{"formula": "(CH3)3CNH2 adsorbed on Rh(111) precovered with 1.9 (EtCp) per nm²", "case": "1.57 nm² cell", "xc": "optB88-vdW//rev-vdW-DF2", "remark": "the same calculation in rev-vdW-DF2 missed its lab check on clean surfaces", "adsorption energy (negative if bound) [eV]": -1.30}
{"formula": "3C-carborundum", "case": "antisite Si on the C sublattice, 3C polytype, charge +1, spin 1/2, about Cs symmetry, nucleus: Si with 3 C at 1.87 to 1.88 Å and 1 Si at 2.16 Å, 2.16 Å from the atom with the most spin", "xc": "DD-PBE0 on HSE06 geometries", "remark": "the isotropic part lacks core polarization", "isotropic ²⁹Si hyperfine coupling a [MHz]": 8.52, "axial ²⁹Si hyperfine coupling b (A∥ = a + 2b) [MHz]": -1.17}
{"formula": "cyclo[CH(SiCl₃)CHCHCHCH]* → (Cp)* + SiCl₃* step on an Si-terminated ZrSi₂(021) slab in the c < a < b setting", "xc": "optB88-vdW//rev-vdW-DF2", "remark": "not checked against measurements", "reaction energy (each species adsorbed separately) [eV]": -0.44}
{"formula": "α-Al2O3", "sg": "R-3c", "case": "Ge on Al's site next to Hf on Al's site, charge -1, spin 1/2, about C3 symmetry", "xc": "DD-PBE0 on HSE06 geometries", "net spin on all the Al atoms [electrons]": 0.02, "net spin on all the Ge atoms [electrons]": 0.45, "net spin on all the Hf atoms [electrons]": 0.14, "net spin on all the O atoms [electrons]": 0.39}
{"formula": "non-crystalline ZrO₂", "case": "reaction Zr-O + CH3OH → Zr-OCH3 + H-O of one molecule with one Zr-O bond, single 2.02 Å bond picked for low TS energy, attacked Zr 6-fold coordinated by O, leaving O 3-fold coordinated by Zr with its other bonds at 130° and 132° to this one", "xc": "r2SCAN+rVV10", "remark": "a learned potential made the glass; other bonds change too", "zero-point correction to the energy of the molecule beside the bond before it reacts (relative to the free gas and the empty glass) [eV]": 0.11}
{"formula": "silicon (100) surface in the 2×1 reconstruction with one hydrogen atom at each end of every dimer", "case": "etch step (*Si)2(*SiH)Si• + IF5(g) → (*Si)2(*SiH)SiF + IF4(g) (the dangling bond taking F from IF5), simulation cell of 1.18 nm²", "xc": "r2SCAN+rVV10", "remark": "other bonds change too", "zero-point correction to the reaction energy (from the separated reactants to the separated products) [eV]": -0.04}
{"formula": "BAs (boron monoarsenide)", "sg": "F4̄3m", "case": "under [110] uniaxial compressive stress", "xc": "DFT (r2SCAN)", "transverse strain (perpendicular to the load and to [001], at 0.8% compressive strain) [%]": 0.0, "transverse strain (perpendicular to the load and to [001], at 2% compressive strain) [%]": 0.0, "transverse strain (perpendicular to the load and to [001], at 4% compressive strain) [%]": 0.1, "transverse strain (perpendicular to the load and to [001], at 6% compressive strain) [%]": 0.1, "transverse strain (perpendicular to the load and to [001], at 8% compressive strain) [%]": 0.2, "transverse strain (perpendicular to the load and to [001], at 10% compressive strain) [%]": 0.1}
{"formula": "monoclinic hafnium(IV) oxide", "case": "interstitial Ag atom, charge 0, spin 1/2, about C1 symmetry, nucleus: Hf with 7 O at 2.03 to 2.30 Å, 4.36 Å from the atom with the most spin", "xc": "PBEsol on HSE06 geometries", "remark": "hardly checked against measurements for such a metal; this charge is never the stable one; the orbital term is left out, and may be large; the isotropic part lacks core polarization", "isotropic ¹⁷⁷Hf hyperfine coupling a [MHz]": 42.1, "axial ¹⁷⁷Hf hyperfine coupling b (A∥ = a + 2b) [MHz]": 1.17}
{"formula": "clean (110) face of GaSb", "case": "reaction As(CH3)3(g) → As(CH3)2* + CH3* (dissociative adsorption; As(CH3)2 goes to the Sb atom and CH3 to the Ga atom) at two bonded surface atoms (bare Ga and bare Sb), A = 1.58 nm² per surface cell", "xc": "r2SCAN+rVV10", "remark": "this method missed its lab check on barriers; a lower path may exist; one fragment hasn't reached its own site; other bonds change too", "reverse barrier [eV]": 0.01}
{"formula": "antipolar orthorhombic (Pbca) Hf0.5Zr0.5O2 with Ca on 3.12% of the cation sites and W on 3.12% of the cation sites", "case": "stress-free, one quasi-random Hf15Zr15CaWO64 cell", "xc": "DFT (LDA)", "remark": "not checked against measurements", "shortest edge of the pseudocubic cell [Å]": 4.970, "middle edge of the pseudocubic cell [Å]": 5.021, "longest edge of the pseudocubic cell [Å]": 5.193}
{"formula": "rutile tin(IV) oxide", "sg": "P4₂/mnm", "case": "Ag substituting for Sn, charge 0, spin 1/2, about C2h symmetry, nucleus: O with 1 Ag at 2.03 Å and 2 Sn at 2.07 to 2.09 Å, 2.03 Å from the atom with the most spin, mean of 2 alike", "xc": "DD-PBE0 on HSE06 geometries", "isotropic ¹⁷O hyperfine coupling a [MHz]": -14.6, "axial ¹⁷O hyperfine coupling b (A∥ = a + 2b) [MHz]": -6.65, "quadrupole coupling eQVzz/h of ¹⁷O [MHz]": 9.39, "net spin on the atom (in its Voronoi cell) [electrons]": 0.036}
{"formula": "a-InGaZnO (In:Ga:Zn = 3:2:1)", "case": "Ga atom (bonded to 4 O; 2.86 Å from the defect) at interstitial H (charge -1; as H on metal; nearest metals Ga at 1.7 Å, Ga at 1.9 Å, Ga at 2.8 Å, Ga at 2.9 Å and In at 3.3 Å)", "xc": "DFT (r2SCAN)", "remark": "such values missed their lab check; a learned potential made the glass; usually not the lowest form at this charge; the sign means little, as η is near 1", "quadrupole coupling C_Q of ⁷¹Ga [MHz]": -7.4, "field-gradient asymmetry η": 0.90}
{"formula": "NbSi₂ (niobium disilicide)", "sg": "P6₂22", "case": "Na substituting for Nb", "xc": "PBEsol on r2SCAN geometries", "remark": "not checked against measurements", "solution energy (against bulk Na and bulk Nb) [eV]": 4.17}
{"formula": "Co (cobalt metal)", "sg": "Fm3̄m", "case": "solute In on the (111) surface, surface: vicinal (332) (unreconstructed), step: B (close-packed, triangular microfacet), terrace width: 11.3 Å, line density: 1 In/7.3 Å of step, site: substitutional In_Co (top layer, mid-terrace)", "xc": "DFT-PBEsol", "remark": "converged only to about 0.04 eV", "change in the work function from the clean surface's [eV]": -0.14}
{"formula": "O vacancy in the vicinity of the a-SiO₂/a-ZrO₂ interface", "case": "distance to interface 2 = 4.1 Å, in a-SiO₂, Si coordination number 2", "xc": "hybrid DFT (HSE06)", "remark": "one site in one model; shallow levels aren't counted", "stable charge with the Fermi level at the VBM of amorphous ZrO2 [e]": 2, "stable charge with the Fermi level at the CBM of amorphous ZrO2 [e]": 0.00}
{"formula": "α-cristobalite SiO2(101) with 4.9 single silanols per nm²", "case": "reaction O-AlBr2* + NH3 → O-AlBr(NH2)* + HBr (co-reactant's ligand exchange; following O-H* + AlBr3 → O-AlBr2* + HBr; the grafted Al is bonded to one O and one OH of the surface), 1.63 nm² cell", "xc": "HSE06-D3(BJ)//r2SCAN+rVV10 with a CCSD(T) cluster correction", "remark": "r2SCAN+rVV10 missed its lab check on barriers; a lower path may exist; the saddle covers only part of the step; the saddle may be that of another motion", "activation barrier (from the adsorbed state) [eV]": 2.17, "transition-state energy (relative to the separated reactants) [eV]": 0.99}
{"formula": "HfZrO₄ (hafnium zirconate)", "sg": "P2₁", "case": "Cd substituting for Hf, atomically ordered alloy", "xc": "hybrid DFT (HSE06)", "distance from the Cd atom to its nearest neighbour, O (charge 0) [Å]": 2.12, "displacement of the Cd atom from the lattice site (charge 0) [Å]": 0.10, "distance from the Cd atom to its nearest neighbour, O (charge -2) [Å]": 2.14, "displacement of the Cd atom from the lattice site (charge -2) [Å]": 0.08}
{"formula": "reaction Ru(Me-amd)2(CO)2* → Ru(CH3NC(CH3)NCH2)(Me-amd)(CO)2* + H* on Ru(0001) precovered with 12.6 Si per nm²", "case": "1.59 nm² cell, Me-amd: N,N'-dimethylacetamidinate", "xc": "harmonic transition-state theory on rev-vdW-DF2", "remark": "this method missed its lab check on clean surfaces' barriers; the surface itself rearranges; the layer rearranges into a higher form than its reference, and a lower one may exist; an adsorbed state may be short-lived; the layer has a lower arrangement that the search missed; the search may have missed a lower arrangement of the layer", "log10 of the backward rate constant in s⁻¹ (300 °C, per site at unit coverages)": -9.7}
{"formula": "Sb at the Mo Σ3 (111) symmetric tilt GB with [11̄0] tilt axis (bcc)", "case": "solute concentration at the boundary of 1 atom/0.69 nm²", "xc": "RPBE", "remark": "only its sign in r2SCAN was checked against measurements", "Rice-Wang change in the work of separation per solute atom (negative if embrittling) (solute left where the cleavage finds it) [eV]": -1.83}
{"formula": "amorphous Ga2O3", "case": "Ga atom (bonded to 4 O at 1.83 to 1.88 Å), defect-free, quenched sample 7", "xc": "LAK on r2SCAN geometries", "remark": "such values missed their lab check; a learned potential made the glass", "quadrupole coupling C_Q of ⁷¹Ga [MHz]": 6.8}
{"formula": "cubic lanthanum sesquioxide", "case": "interstitial Cl atom", "xc": "DD-RSH-CAM", "remark": "a lower state may be missing; a further charge may be stable; the guest may have taken a host atom's site; this method missed its lab check", "lowest stable charge [e]": -1}
{"formula": "the gas-phase ligand exchange PtH(CH3)(cod) + AlH3 → PtH2(cod) + AlH2(CH3)", "case": "cod: 1,5-cyclooctadiene", "xc": "ωB97M-V//ωB97X-D3(BJ)", "remark": "not checked against measurements", "reaction enthalpy at 298 K [kJ/mol]": -46.4, "Gibbs energy of reaction at 100 °C and 1 bar [kJ/mol]": -54.8, "Gibbs energy of reaction at 200 °C and 1 bar [kJ/mol]": -57.0, "Gibbs energy of reaction at 300 °C and 1 bar [kJ/mol]": -59.1, "Gibbs energy of reaction at 400 °C and 1 bar [kJ/mol]": -61.2}
{"formula": "single Ca atom on freestanding 1H-MoSe₂ monolayer with one Se vacancy in the top Se layer", "xc": "r2SCAN+rVV10", "remark": "this method missed its lab check", "energy relative to an adatom on the pristine sheet (at its deepest site) [eV]": -2.63, "energy relative to an adatom on the pristine sheet (at the transition state for passing through) [eV]": 3.03}
{"formula": "bixbyite diindium trioxide", "sg": "Ia3̄", "case": "complex of Al substituting for In and N substituting for O, charge +2, spin 1/2, on the In site with 6 O at a mean 2.19 Å, about C1 symmetry, nucleus: In with 6 O at 2.13 to 2.36 Å, 3.34 Å from the atom with the most spin", "xc": "PBEsol on HSE06 geometries", "remark": "the isotropic part lacks core polarization", "isotropic ¹¹⁵In hyperfine coupling a [MHz]": 123, "axial ¹¹⁵In hyperfine coupling b (A∥ = a + 2b) [MHz]": 8.95}
{"formula": "amorphous In-Ga-Zn oxide (In:Ga:Zn = 1:4:1)", "case": "O atom (bonded to 1 In and 2 Ga; 2.83 Å from the defect) at an O vacancy holding one H (charge -1; as H on metal; the missing O was bonded to 1 In, 1 Ga and 2 Zn; nearest metals Zn at 1.9 Å, Zn at 2.0 Å, Ga at 2.2 Å, In at 2.2 Å and Ga at 3.4 Å)", "xc": "HSE06 on r2SCAN geometries", "remark": "such values missed their lab check; a learned potential made the glass; metals trap two of the electrons, and in HSE06 such forms are almost never as stable as charge +1; includes a lasting rearrangement of the glass", "quadrupole coupling C_Q of ¹⁷O [MHz]": 5.74}
{"formula": "pristine Re(0001)", "case": "ordered monolayer of the carboxylic acid C19H38O2 (R-COOH → RCOO* + ½ H2, R = octadecyl), areal density 4.36 nm⁻², 2-molecule supercell", "xc": "BEEF-vdW on rev-vdW-DF2 geometries", "remark": "this kind of calculation missed its lab check; such changes were mostly too negative", "change in work function on coating [eV]": -1.55}
{"formula": "zincblende indium monoantimonide", "sg": "F4̄3m", "case": "interstitial C atom", "xc": "r2SCAN+rVV10", "remark": "the spin is unsure; a lower state may be missing", "unpaired electrons (charge 0)": 0.0}
{"formula": "individual zinc adatom on the surface of monolayer 1T-HfS₂", "case": "no chemical reaction with the support", "xc": "DFT-PBEsol", "remark": "the same calculation in r2SCAN+rVV10 missed its lab check", "binding energy against the free atom (positive if bound) [eV]": 0.23}
{"formula": "GaN(10-10), with one NH2 on each top Ga and one H on each top N", "case": "reaction N-H* + Ti(NMe2)4 → N-Ti(NMe2)3* + HNMe2 (first ligand exchange), 0.99 nm² cell", "xc": "RPBE//r2SCAN+rVV10", "remark": "not checked against measurements", "adsorption energy before reaction (negative if bound) [eV]": 1.37, "reaction energy (from the separated reactants to the separated products) [eV]": 0.73, "reaction energy (from the separated reactants to the adsorbed products, before desorption) [eV]": 2.13}
{"formula": "reaction H2* → 2 H* on Al-terminated θ-CuAl2(001) precovered with 4.8 N(CH3)2 per nm²", "case": "in-plane cell area 1.46 nm²", "xc": "RPBE//rev-vdW-DF2", "remark": "not checked against measurements; the surface itself rearranges; the search may have missed a lower arrangement of the layer", "reaction energy (each species adsorbed separately) [eV]": 0.34}
{"formula": "the aqueous cleavage of the Si-H bond of Si(SiH3)3-H (a cluster model of silicon) by water", "case": "6 further explicit waters, in pure water, an alternative to the lowest path found, associative path", "xc": "ωB97M-V/SMD//B3LYP-D4", "remark": "this method missed its lab check", "Gibbs energy barrier at 25 °C (largest rise from the reactants or any minimum reached first) [kJ/mol]": 148.6}
{"formula": "amorphous InGaZnO₄ surface carrying 6.9 × 10¹⁴ OH/cm²", "case": "band of the bend of OH bonded to Ga and In (the 3rd highest in wavenumber of 3 such; one mode per cell) at the reacting site after the step O-H* + MoO2Cl2 → O-MoO2Cl* + HCl, in-plane cell area of 1.2 nm²", "xc": "rev-vdW-DF2", "remark": "not checked against measurements; one small patch, and a learned potential made the glass; the product may have lower forms", "infrared intensity (per cell, field normal to the surface) [km/mol]": 3.0}